ScSeS (C2/m); HSE06; lattice constant a: 14.12 Å; lattice constant b: 3.811 Å; lattice constant c: 5.153 Å; density: 3.785 g/cm³; mean distance to the nearest neighbour: 2.506 Å; β of the conventional cell: 99.12 °
SnHfS₂Se₂ (C2), S-site P (P_S) (3-fold site), 1 in 8; r²SCAN; lattice constant a: 12.99 Å; lattice constant b: 7.605 Å; lattice constant c: 7.392 Å; mean distance from the doped site to its 3 nearest neighbours: 2.546 Å; change in volume per atom: 2.386 %
PtSnS₄ (P3m1), S-site Se (Se_S) (site 2 of 4), 1 in 16; rev-vdW-DF2; lattice constant a: 3.632 Å; lattice constant c: 11.20 Å; mean distance from the doped site to its 3 nearest neighbours: 2.513 Å; change in volume per atom: 1.134 %
Sn₂Co₂CuAg₃ (R-3m), Cu-site Pt (Pt_Cu), 1 in 4; PBEsol; lattice constant a: 4.410 Å; lattice constant c: 21.98 Å; mean distance from the doped site to its 8 nearest neighbours: 2.700 Å; change in volume per atom: 0.946 %